{"compound": "(112̄0) PbSb2O6-type strontium metaantimonate surface", "system": "10.7 Å slab", "method": "DFT (r2SCAN)", "electron affinity (EA) [eV]": 5.03}
{"compound": "Mo₃S₄Se₂", "space_group": "Cm", "system": "isolated sheet, 1 ML", "method": "PBE+D3(BJ)", "electron affinity (EA) [eV]": 3.93}
{"compound": "ordered AlSe₀.₅S₀.₅", "space_group": "R3m", "system": "isolated sheet, 1 ML", "method": "PBE+D3", "remark": "doubtful", "electron affinity (EA) [eV]": 4.06}
{"compound": "(010) ordered Ge₀.₅Si₀.₅O₂ surface", "space_group": "Cmmm", "system": "9.3 Å slab", "method": "DFT (LDA)", "electron affinity (EA) [eV]": 6.12}
{"compound": "(010) SnGe₂SeTe₂ surface", "space_group": "Cm", "system": "6.3 Å slab", "method": "DFT (PBEsol)", "electron affinity (EA) [eV]": 4.27}
{"compound": "(101̄0) ordered Ge₀.₇₅Si₀.₂₅ surface", "space_group": "P6₃mc", "system": "H-terminated 13.7 Å slab", "method": "hybrid DFT (HSE06)", "electron affinity (EA) [eV]": 3.42}
{"compound": "(010) m-hafnium oxide surface", "system": "5.2 Å slab", "method": "DFT (PBE)", "remark": "doubtful: the cell's symmetry or starting geometry may have kept it from a lower structure", "electron affinity (EA) [eV]": 1.92, "lab value": "HfO2 (phase not stated): electron affinity 2.7 eV"}
{"compound": "(010) ordered NbAs₀.₅P₀.₅ surface", "space_group": "Pc", "system": "14.3 Å slab", "method": "DFT (PBEsol)", "electron affinity (EA) [eV]": 4.07}
{"compound": "(001) rock-salt strontium sulfide surface", "space_group": "Fm3̄m", "system": "17.9 Å slab", "method": "PBE+D3(BJ)", "electron affinity (EA) [eV]": 1.72}
{"compound": "(112̄0) CuPt-ordered Al₀.₅Ga₀.₅As surface", "system": "6.0 Å slab", "method": "DFT (r2SCAN)", "electron affinity (EA) [eV]": 4.93}
{"compound": "(010) ordered CdS₀.₇₅Se₀.₂₅ surface", "space_group": "Cm", "system": "4.2 Å slab", "method": "DFT (LDA)", "electron affinity (EA) [eV]": 4.14}
{"compound": "(112̄0) ordered In₀.₄Ga₀.₄Al₀.₂As surface", "space_group": "R3m", "system": "6.2 Å slab", "method": "AM05", "electron affinity (EA) [eV]": 4.57}
{"compound": "ordered W₀.₅Mo₀.₅SSe", "space_group": "Cm", "system": "isolated sheet, 1 ML", "method": "HSE06@PBE", "electron affinity (EA) [eV]": 3.58}
{"compound": "TiSn₂Se₆", "space_group": "C2/m", "system": "isolated sheet, 1 ML", "method": "DFT (r2SCAN)", "electron affinity (EA) [eV]": 5.78}
{"compound": "SnSSe", "space_group": "P6₃mc", "system": "isolated sheet, thickness of 4 layers", "method": "HSE06@PBE", "remark": "doubtful", "electron affinity (EA) [eV]": 5.80}
{"compound": "Bi2Te3", "space_group": "R-3m", "system": "sheet, 1 layer", "method": "PBEsol+D3(BJ)", "electron affinity (EA) [eV]": 4.40, "lab value": "Bi2Te3 (R-3m): electron affinity 5.2 eV"}
{"compound": "(010) YSc₂In₂N₅ surface", "space_group": "Immm", "system": "4.7 Å slab", "method": "DFT (PBE)", "electron affinity (EA) [eV]": 2.99}
{"compound": "ordered Ge₀.₅Si₀.₅CrSe₃", "space_group": "R3", "system": "isolated sheet, thickness of 2 layers", "method": "DFT (LDA)", "electron affinity (EA) [eV]": 5.12}
{"compound": "(112̄0) SrCdSnH₂ surface", "space_group": "P3m1", "system": "14.2 Å slab", "method": "DFT (r2SCAN)", "electron affinity (EA) [eV]": 3.67}
{"compound": "LiInS2", "system": "(11-20) film, about 8 Å thick (on the ordered crystal's own axes)", "method": "DFT (r2SCAN)", "electron affinity (EA) [eV]": 3.72}
{"compound": "(112̄0) ordered In₀.₅Al₀.₅P₀.₅Sb₀.₅ surface", "space_group": "P3m1", "system": "6.4 Å slab", "method": "DFT (PBE)", "electron affinity (EA) [eV]": 4.59}
{"compound": "tin tungstate (SnWO₄)", "space_group": "I4₁md", "system": "(110) slab, 9.5 Å slab", "method": "r²SCAN+D3(BJ)", "electron affinity (EA) [eV]": 4.21}
{"compound": "ZrSn3Se8", "space_group": "P-3m1", "system": "sheet, 2 layers", "method": "optB88-vdW", "electron affinity (EA) [eV]": 6.14}
{"compound": "ordered PbS₀.₂₅Se₀.₅Te₀.₂₅", "system": "isolated sheet", "method": "HSE06@PBE", "remark": "doubtful", "electron affinity (EA) [eV]": 3.14}
{"compound": "InGaSe2", "space_group": "P63mc", "system": "sheet, 2 layers", "method": "DFT (LDA)", "remark": "doubtful", "electron affinity (EA) [eV]": 4.37}
{"compound": "BeO", "space_group": "P42/mnm", "system": "(110) surface, 8.2 Å film", "method": "HSEsol", "remark": "doubtful: the cell's symmetry or starting geometry may have kept it from a lower structure", "electron affinity (EA) [eV]": 2.90, "lab value": "BeO (P63mc): electron affinity 1.5 eV"}
{"compound": "silicon phosphide (SiP)", "system": "isolated sheet", "method": "DFT (r2SCAN)", "electron affinity (EA) [eV]": 3.88}
{"compound": "(112̄0) PbCdSSe surface", "space_group": "R3m", "system": "6.3 Å slab", "method": "DFT (PBE)", "electron affinity (EA) [eV]": 3.75}
{"compound": "NaCoF4", "space_group": "Cmmm", "system": "(010) surface, 14.2 Å film", "method": "PBEsol+U", "electron affinity (EA) [eV]": 6.45}
{"compound": "BaSnS2", "system": "(010) film, about 12 Å thick, with Pb for the outermost Ba", "method": "HSE06@PBE", "electron affinity (EA) [eV]": 2.90}
{"compound": "(010) MgCd₂SeTe₂ surface", "space_group": "Cm", "system": "6.7 Å slab", "method": "LAK", "electron affinity (EA) [eV]": 3.49}
{"compound": "(112̄0) Tl₂TiF₆ surface", "space_group": "P3̄m1", "system": "8.8 Å slab", "method": "PBEsol+U", "electron affinity (EA) [eV]": 3.60}